DFT results

compound	case	method	remark	result
elementary step SiHCl2* + * → SiHCl* + Cl* on Ni(111)	-	RPBE//rev-vdW-DF2	not checked against measurements	reaction energy (each species adsorbed separately) -0.41 eV
clean α-Al2O3(0001) surface	surface Al atom (bonded to 3 O, and to C of the adsorbate; 0.4 Å above the adsorbate-free surface's top heavy atom) beside intact adsorbed GaMe3, θ = 0.73 nm⁻²	PBEsol ΔSCF on r2SCAN+rVV10 geometries	its lab check passed, but had no case like this; its calibration, in a metal, may not carry over; at best metastable, as a reacted form is lower	core-level Al 2p3/2 binding energy (from the vacuum level of the adsorbate-free surface, calibrated to one measured line) 78.54 eV
gas-phase dissociative electron attachment e⁻ + Ir(Me-amd)(CO) → Ir(Me-amd)⁻ (rearranged) + CO	Me-amd: N,N'-dimethylacetamidinato	r2SCAN-D4//ωB97X-D3(BJ)	not checked against measurements; includes a large, rough spin-orbit shift	thermochemical threshold energy at 0 K 2.70 eV
clean (110) facet of W	H2O adsorbed on a full inhibitor layer of methoxytrimethylsilane (bound by SiMe3(OMe) → SiC4H11O* + ½ H2; 2.7 per nm²), 1.48 nm² surface unit cell	r2SCAN+rVV10	this method missed its lab check on layers' densities and losses; some of the layer's molecules broke further as it was packed	molecular adsorption energy (negative if bound) -0.50 eV
amorphous InGaZnO_x (In/Ga/Zn molar ratio 3/1/1)	O atom (bonded to 4 In; 3.10 Å from the defect) at an O vacancy (charge +2; the missing O was bonded to 3 In and 1 Ga; nearest metals Ga at 2.1 Å, In at 2.5 Å, In at 2.5 Å, In at 2.7 Å and In at 3.3 Å)	HSE06 on r2SCAN geometries	such values missed their lab check; a learned potential made the glass	quadrupole coupling C_Q of ¹⁷O 1.97 MHz
(Ca, Nb)-codoped w-GaN with Ca on 33.3% and Nb on 16.7% of cation sites	σ = 0, single SQS configuration, Ga24Ca16Nb8N48	PBEsol	not checked against measurements; functionals disagree widely	electromechanical coupling kt² 7.7 %
a-SiO2 with an OH site density of 4.1 sites/nm²	reaction O-H* + RuO4 → O-RuO3(OH)* at a full inhibitor layer of (dimethylamino)trimethylsilane (bound by SiMe3(NMe2) + H* → SiC3H9* + C2H7N; 2.8 per nm²), less one molecule per cell,, 10 Pa gas pressure, 1.45 nm² cell	transition-state theory on optB88-vdW//r2SCAN+rVV10	not checked against measurements; one patch of a glass that a learned potential made; the product can fall back, so it assumes a further step that takes 1 s; the slab has a lower form; with estimated vibrations	log10 of the net rate per site in s⁻¹, ignoring competing reactions (150 °C) -20.2; log10 of the net rate per site in s⁻¹, ignoring competing reactions (250 °C) -18.7; log10 of the net rate per site in s⁻¹, ignoring competing reactions (350 °C) -17.6
amorphous InGaZnO_x (In/Ga/Zn molar ratio 1/1/4)	O atom (bonded to 1 In, 1 Ga and 2 Zn; 3.24 Å from the defect) at interstitial H (charge +1; as a hydroxyl; nearest metals Zn at 2.3 Å, Ga at 2.4 Å, Ga at 2.7 Å, Zn at 2.8 Å and Zn at 3.2 Å)	r2SCAN	such values missed their lab check; a learned potential made the glass; includes a lasting rearrangement of the glass	quadrupole coupling C_Q of ¹⁷O 2.21 MHz; field-gradient asymmetry η 0.14
elementary step HCHO* + * → CH2* + O* on Ir(111)	-	r2SCAN+rVV10//rev-vdW-DF2	the same calculation in rev-vdW-DF2 missed its lab check	activation barrier from the adsorbed reactant 1.03 eV; energy of the transition state relative to the gas-phase reactant -0.30 eV
S-substituted Al3Ti(110) (Al-terminated, one Al → S, site depth 5.4 Å)	-	BEEF-vdW on rescaled rev-vdW-DF2 geometries	the same calculation in rev-vdW-DF2 missed its lab check on pure metals; not fully relaxed	substitution energy (S taken from gaseous H2S minus H2, Al returned to solid Al) 0.39 eV
single Pd atom on freestanding pristine monolayer SnS2 in the 1T phase	-	rev-vdW-DF2 on r2SCAN+rVV10 geometries	the same calculation in r2SCAN+rVV10 missed its lab check	binding energy (at its deepest site, against the free atom, positive if bound) 3.33 eV; energy relative to the free atom (at the transition state for passing through) -1.30 eV
amorphous InGaZnO4 with one O atom replaced by N	first coordination shell of the O site before defect formation: Zn 1.97 Å, Ga 2.01 Å, In 2.11 Å, In 2.54 Å	r2SCAN	a learned potential made the glass; not checked against measurements, and a related check on crystals missed; a single hole may be bound too weakly; one site in one model	effective correlation energy U 0.44 eV
gas-phase ion-pair formation e⁻ + SiMe2(NH2) → SiMe(NH2)⁺ + CH3⁻ + e⁻	-	ωB97M-V//ωB97X-D3(BJ)	not checked against measurements	thermochemical threshold energy at 0 K 9.84 eV
Si(111), with one H on each top Si atom, after replacing 0.9 H per nm² by F	reaction H(surface) + 1/2 F2(g) → F(surface) + 1/2 H2(g), 1.15 nm² cell	RPBE//r2SCAN+rVV10	r2SCAN+rVV10 missed its lab check on metals	mean reaction energy (from zero up to this coverage) -3.54 eV
aqueous [Au(CH2N5)(H2O)]	linear, singlet, ligand bound by 1 ring N; ligand, in any protonation state: 5-aminotetrazolate	ωB97M-V/SMD//B3LYP-D4 with 12 explicit outer waters	-	total intrinsic atomic orbital charge on the outer waters -0.07 e
gaseous MoCp(NO)⁻	quartet, anion of: (cyclopentadienyl)(nitrosyl)molybdenum	B2GP-PLYP-D3(BJ)//ωB97X-D3(BJ)	the doublet is spin-contaminated, so the true gap may differ much; spin-contaminated	electronic energy of the doublet relative to the quartet 0.35 eV
gas-phase dissociative electron attachment e⁻ + GaBr3(NCMe) → GaBr2(NCMe) + Br⁻	NCMe: acetonitrile	ωB97M-V//ωB97X-D3(BJ)	not checked against measurements	thermochemical threshold energy at 0 K 0.45 eV
a-HfO2 with an OH site density of 6.7 sites/nm²	tetrakis(dimethylamido)hafnium adsorbed on a full inhibitor layer of trimethoxy(propyl)silane (bound by Si(nPr)(OMe)3 + H* → SiC5H13O2* + CH4O; 2.5 per nm²), less one molecule per cell,, 10 Pa gas pressure, 1.19 nm² cell	transition-state theory on r2SCAN+rVV10	not checked against measurements; one patch of a glass that a learned potential made; with estimated vibrations	log10 of the equilibrium fractional coverage by the intact molecule, ignoring reactions (250 °C) -7.2
second transition state in the aqueous oxidation of the Si-Si bond of Si(SiH3)(PH2)(OH)-SiH3 (a cluster model of silicon with phosphorus) by peracetic acid	3 further explicit waters, etchant at 1 mol/L, multistep oxidation; at this point: Si-O forms, Si-Si breaks and O-O breaks	B3LYP-D4/C-PCM	-	Si-Si distance (bond to the leaving group) 2.418 Å; magnitude of the imaginary frequency 414 cm-1
second transition state in the aqueous cleavage of the Si-C bond of Si(OH)3-CH2SiH3 (a cluster model of SiC or SiCO) by HF2⁻	3 further explicit waters, etchant at 1 mol/L, associative path; at this point: Si-C breaks and 3 H transfers	B3LYP-D4/C-PCM	-	Si-C distance (bond to the leaving group) 2.801 Å; magnitude of the imaginary frequency 302 cm-1
Al3Ta film grown by thermal ALD from successive TaCl5, Al(CH3)2Cl and H2 exposures, in that order, on Al-terminated Al3Ta(110)	doses: 10 Pa for 2 s then 100 Pa for 10 s then 100 Pa for 10 s, with 5 s purges	a mean-field microkinetic model on rev-vdW-DF2 (worse than guessing on published processes)	this model missed its lab check; saturation is unsure, as dense layers rebuild the surface; growth, with solid C favoured; the amount may depend on the film's assumed reach; the co-reactant alone keeps depositing its own metal	net Al growth per cycle (400 °C) 21 atoms/nm²; net Ta growth per cycle (400 °C) 7.1 atoms/nm²
gas-phase dissociative ionization e⁻ + AlF3(NCMe) → AlF3 + MeCN⁺ + 2 e⁻	NCMe: acetonitrile	PBE0-D3(BJ)//ωB97X-D3(BJ)	not checked against measurements	thermochemical threshold energy at 0 K 13.15 eV
HfF4(100) facet	reaction Hf(Me2amd)* + 3 F* → Hf vacancy + HfF3(Me2amd)(g) (Me2amd = N,N'-dimethylacetamidinate) at a top Hf atom (originally bonded to 6 F), surface unit cell of 1.52 nm²	r2SCAN+rVV10	not checked against measurements	desorption energy of the etch product 4.33 eV
O interstitial near the amorphous SiO2/amorphous InGaZnO4 interface	distance to interface 2 = 1.6 Å, in a-SiO2, CN(O) = 2 at q = +2, CN(Si) = 2 at q = -2	HSE06	one site in one model; shallow levels aren't counted; the defect moves or rebonds away from this site	stable charge with the Fermi level at the VBM of amorphous InGaZnO4 0.00 e; stable charge with the Fermi level at the CBM of amorphous InGaZnO4 -2 e